First-principles data

Compound & Symmetry & Method & Result \\
\hline
TiRhIr$_2$ & P4/mmm & r2SCAN & resistivity × MFP, worst axis 8.88 ×10⁻¹⁶ Ω m² \\
NbZn2 & P63/mmc & r2SCAN & resistivity × MFP, worst axis 34.0 ×10⁻¹⁶ Ω m² \\
HfNb$_2$Be$_9$ & R-3m & r2SCAN & resistivity × MFP, worst axis 25.0 ×10⁻¹⁶ Ω m² \\
Ti$_5$VC$_4$ & C2/m & r2SCAN & resistivity × MFP, worst axis 23.7 ×10⁻¹⁶ Ω m² \\
FeNi$_4$Ir & Cmmm & r2SCAN & resistivity × MFP, worst axis 13.3 ×10⁻¹⁶ Ω m²; degree of transport spin polarisation 47 % \\
NiSn$_4$ & Fddd & r2SCAN & resistivity × MFP, worst axis 19.3 ×10⁻¹⁶ Ω m² \\
CaNiIn & C2/m & r2SCAN & resistivity × MFP, worst axis 29.1 ×10⁻¹⁶ Ω m² \\
LaCu4Al2 & I4/mmm & r2SCAN & resistivity × MFP, worst axis 15.2 ×10⁻¹⁶ Ω m² \\
Zr$_2$Co$_3$Ge & P6$_3$/mmc & r2SCAN & resistivity × MFP, worst axis 25.9 ×10⁻¹⁶ Ω m² \\
Y$_2$RuIrGe$_2$ & Pmc2$_1$ & r2SCAN & resistivity × MFP, worst axis 54.3 ×10⁻¹⁶ Ω m² \\
ordered LaSb$_{0.8}$As$_{0.2}$ & I4/mmm & r2SCAN+rVV10 & resistivity × MFP, worst axis 276 ×10⁻¹⁶ Ω m² \\
Hf$_6$FeAl$_2$ & P-62m & r2SCAN & resistivity × MFP, worst axis 39.6 ×10⁻¹⁶ Ω m² \\
Y$_3$Cu$_4$Si$_2$ & C2/m & r2SCAN & resistivity × MFP, worst axis 24.3 ×10⁻¹⁶ Ω m² \\
Sr$_2$Al$_7$Ge & P4mm & r2SCAN & resistivity × MFP, worst axis 62.6 ×10⁻¹⁶ Ω m² \\
MnNi$_5$Se & P4/mmm & r2SCAN & resistivity × MFP, worst axis 62.3 ×10⁻¹⁶ Ω m² \\
NiRhGaAl & Pmmm & r2SCAN & resistivity × MFP, worst axis 14.8 ×10⁻¹⁶ Ω m² \\